Calculated properties

MoSeTe (space group R3m), -3% biaxial strain in the (0001) plane by HSE12 => calculated smallest direct gap 2.066 eV
Al1 Mg2 Si1 (space group Amm2), keeping the Mg2GaSi lattice by GGA-PBEsol => density of states within about 0.2 eV of the Fermi level 0.260 states/eV per atom, mean Fermi velocity 7.962 10⁵ m/s, Drude plasma energy (mean over directions) 5.128 eV, resistivity times mean free path, ρλ (mean over directions) 17.16 10⁻¹⁶ Ω m²
Sn4SiGe3 (space group Cm), +1% uniaxial strain along [001] by SevenNet-0+D3(BJ) (machine-learned potential) => volume 28 Å³/atom
Nb1 Ni1 P2 (space group P63/mmc) by HSE => calculated band gap 0.0 eV
Ge1 O4 Ti1 (space group Cmmm) by HSE => calculated band gap 2.9 eV
ThOsH6 (space group R-3m), +2% biaxial strain in the (10-10) plane by HSE => calculated band gap 3.1 eV
MgLaNi2Bi2 (space group P-3m1) by SCAN => density of states within about 0.2 eV of the Fermi level 0.565 states/eV per atom
Cu3 O3 Te1 V1 (space group R3m) by GGA-PBEsol (remark: without LO-TO splitting) => highest zone-center phonon frequency 718 cm-1
Fe1 Ga1 La6 O2 (space group Fm-3m) by SevenNet-l3i5 (machine-learned potential) (remark: not the ground state; doubtful: the cell and its end members may not have kept one structure) => energy of mixing from La3GaO and La3FeO in the Pm-3m structure -3.116 meV/atom
Fe1 O6 Sr2 W1 (space group Fm-3m) by v2-sregTM => calculated band gap 0.0 eV
Ag1 Al1 Co2 (space group P3m1) by r²SCAN (remark: without LO-TO splitting) => highest zone-center phonon frequency 327 cm-1
Hf1 O4 Pt1 (space group I41md), keeping the GePtO4 lattice by GGA-PBEsol (remark: without LO-TO splitting) => highest zone-center phonon frequency 953 cm-1
Ba1 Sc1 Se2 (space group R-3m) by GGA-PBEsol => formation energy -1.8 eV/atom
Al2 As2 In1 Sb1 (space group Immm) by GGA-PBEsol (remark: without LO-TO splitting) => highest zone-center phonon frequency 249 cm-1
ZnLaSn (space group P4/nmm), on the lattice of MgLaSn by HSE => density of states within about 0.2 eV of the Fermi level 0.569 states/eV per atom
Ba2 Mg1 S3 (space group P-3m1) by GGA-PBEsol (remark: without LO-TO splitting) => highest zone-center phonon frequency 290 cm-1
Mo2 W1 (space group Fmmm) by r²SCAN => lattice constant a 4.456 Å, lattice constant b 4.467 Å, lattice constant c 9.480 Å, density 13.22 g/cm³, mean distance to the nearest neighbour 2.731 Å, mean distance from Mo to its 14 nearest neighbours 2.915 Å
Al1 B1 P2 (space group R3m), under 8 GPa pressure by mBEEF => volume 15 Å³/atom
C4 Mo1 Ta1 V2 (space group R3m) by HSE => calculated band gap 0.0 eV
Rh1 Si1 Sr1 (space group P4/nmm) by HSE => elastic constant C33 31.16 GPa, elastic constant C44 22.68 GPa, Poisson's ratio (Hill average) 0.178, longitudinal speed of sound in a polycrystal 4.205 km/s, transverse speed of sound in a polycrystal 2.632 km/s, elastic Debye temperature 297.5 K
MgHfSiO5 (space group Cc), at 4 GPa by r²SCAN => calculated smallest direct gap 5.234 eV
ordered HgS0.25Te0.75 (space group Cm), keeping the Cd4STe3 lattice by PET-OMat-S (machine-learned potential) (remark: without LO-TO splitting) => highest zone-center phonon frequency 231 cm-1
Au1 In1 Pt1 Sr1 (space group R3m) by r²SCAN => density of states within about 0.2 eV of the Fermi level 0.421 states/eV per atom, mean Fermi velocity 7.655 10⁵ m/s, Drude plasma energy (mean over directions) 5.712 eV, Drude plasma energy (in the basal plane) 6.580 eV, Drude plasma energy (along c) 3.359 eV, resistivity times mean free path, ρλ (mean over directions) 13.73 10⁻¹⁶ Ω m²
Ag1 Ca1 Si2 Zn1 (space group I-4m2) by mBEEF => volume 18 Å³/atom